First-principles data

L12 Ni3Si
functional: PET-MAD-S 1.6 (machine-learned potential)
atomic volume: 10.4 Å³/atom